## IrRh [Pmmn, no. 59], (110) face, 6.6 Å slab
DFT-HSE06 results
remark: doubtful: it includes the strain energy of another functional's geometry
surface energy: 2.49 J/m²

## perovskite CaIrO$_3$, (001) face, 5.3 Å slab
DFT-PBEsol results
density of states within about 0.2 eV of the Fermi level: 0.625 states/eV per atom